First-principles data

| compound | space group | system | theory | remark | result |
|---|---|---|---|---|---|
| decomposition of adsorbed Ta(NH)Br4 to adsorbed TaNBr4 and adsorbed H on the nitrogen-terminated (10-11) face of ε-TaN | - | - | RPBE//rev-vdW-DF2 | - | activation barrier from the adsorbed reactant 0.95 eV |
| NbCl5 on Ir(111) bearing a (2×2) quarter layer of O at fcc sites | - | coverage 0.98 per nm², reacted: split into NbCl4 (on Ir and O) and Cl (on Ir), 1 Nb-Cl bond opened | r2SCAN+rVV10 | not checked against measurements; other products may be lower | reactive adsorption energy from the gas (negative if exothermic) -3.50 eV |
| Hf2Si | I4/mcm | native Hf interstitial | r2SCAN | not checked against measurements | effective formation energy (stoichiometric crystal at 300 °C) 7.60 eV |
| melt-quenched amorphous InGaZnO4 (quench rate 3 K/ps) | - | O atom (bonded to 1 Ga and 2 Zn at 1.82 to 1.90 Å), defect-free, quenched sample 2 | HSE06 on r2SCAN geometries | such values missed their lab check; a learned potential made the glass | quadrupole coupling C_Q of ¹⁷O 3.67 MHz |
| reactant complex of the gas-phase oxidative addition Rh(acac) + SiH2Cl2 → RhH(SiHCl2)(acac) | - | triplet; acac: acetylacetonate | r2SCAN-D4//ωB97X-D3(BJ) | not checked against measurements; a ground state's spin is unsure | enthalpy at 298 K relative to the separated reactants -121.2 kJ/mol |
| surface reaction Ta(CH3)3Cl2(ads) + AlH3(ads) → Ta(CH3)3Cl(ads) + AlH3Cl(ads) on Al-terminated Al3Ta(110) | - | - | rev-vdW-DF2 | a lower path, on which other bonds change too, may exist | Ta-Cl distance in the transition state (breaking bond) 2.72 Å; Cl-Al distance in the transition state (forming bond) 2.79 Å; magnitude of the transition state's imaginary frequency (rigid slab) 50 cm-1; net Bader charge on the adsorbate in the transition state -1.29 e; zero-point correction to the forward barrier -0.05 eV |
| aqueous reaction H3PO4 + Si(OH)3(OSi(OH)2(OSi(OH)3)) → Si(OH)2(OSi(OH)3)(OP(O)(OH)2) + Si(OH)4 | - | undissociated molecules at 1 mol/L in pure water, no explicit solvent | ωB97M-V/C-PCM//B3LYP-D4 | checked against only a few measurements | Gibbs energy of reaction at 25 °C -0.2 kJ/mol |
| O vacancy near the interface of amorphous Al2O3 on the (001) surface of bixbyite In2O3 | - | 2.4 Å into the bixbyite In2O3 from interface 1, total charge +2, reaction: H in the O vacancy + H on a nearby anion → the vacancy + H2 | HSE06 | one path at one site in one model; the reactants have a lower arrangement; not checked against measurements | forward barrier 0.73 eV; reaction energy (final less initial state) 0.56 eV |
| Gd-Nb co-doped m-HfO2 (P21/c), 3.12 cat% Gd and 3.12 cat% Nb | - | stress-free, one quasi-random Hf30GdNbO64 cell | r2SCAN+rVV10 | - | mean static permittivity (at fixed strain) 17.8; lowest principal static permittivity (at fixed strain) 14.5; middle principal static permittivity (at fixed strain) 18.7; highest principal static permittivity (at fixed strain) 20.4 |
| H interstitial near the amorphous HfO2/amorphous InGaZnO4 interface | - | 5.2 Å into the amorphous HfO2 from interface 1, bonded to 1 O at charge +1, bonded to 2 Hf at charge -1, Fermi level at the VBM of amorphous InGaZnO4, against H2 molecules | r2SCAN | one site in one model; not converged with the cell's size; not checked against measurements | formation energy (charge -1) 3.45 eV |
| bare (110) face of tungsten | - | MoO2Cl2 adsorbed on a full inhibitor layer of (dimethylamino)trimethylsilane (bound by SiMe3(NMe2) → SiC5H14N* + ½ H2; 2.0 per nm²), less one molecule per cell,, 1.48 nm² cell, gas at 10 Pa | transition-state theory on optB88-vdW//r2SCAN+rVV10 | not checked against measurements; the adsorbed precursor has a lower state, perhaps behind a barrier; with estimated vibrations | log10 of the equilibrium fractional coverage by the intact molecule, ignoring reactions (400 °C) 0.0 |
| cubic ZnTe | - | Sn dopant on a Te site | HSE06 | - | zero phonon line (electron capture at charge 0) 1.35 eV; relaxation energy (electron capture at charge 0) 0.33 eV; mean phonon energy (electron capture at charge 0) 18 meV; lower bound on the Huang Rhys factor (electron capture at charge 0) 18.1; classical barrier to nonradiative capture (electron capture at charge 0) 0.80 eV; emission peak if radiative (electron capture at charge 0) 1.02 eV |
| monoclinic (P21/c) ZrO2 with La on 6.25% of the cation sites, Ge on 3.12% of the cation sites and compensating vacancies on 1.56% of the O sites | - | stress-free, one quasi-random Zr29La2GeO63 cell | r2SCAN+rVV10 | not checked against measurements | Hill bulk modulus 153 GPa; Hill shear modulus 80 GPa |
| cubic BAs | - | Ga dopant on a B site | r2SCAN | - | Bader charge of the Ga atom (defect charge 0) 0.67 e |
| the gas-phase dissociation Cu(acac)(SMe2) → Cu(SMe2) + acac | - | acac: acetylacetonato | ωB97M-V//ωB97X-D3(BJ) | not checked against measurements | bond dissociation energy at 0 K 4.17 eV |
| beta-Si3N4 | P63/m | P dopant on a Si site paired with an O dopant on a N site, charge -1, spin 1/2, on the N site with 3 Si at a mean 1.73 Å, about C1 symmetry, nucleus: Si with 4 N at 1.72 to 1.74 Å, 2.58 Å from the atom with the most spin | DD-PBE0 on HSE06 geometries | this charge is never the stable one; the isotropic part lacks core polarization | isotropic ²⁹Si hyperfine coupling a -10.1 MHz; axial ²⁹Si hyperfine coupling b (A∥ = a + 2b) -2.12 MHz |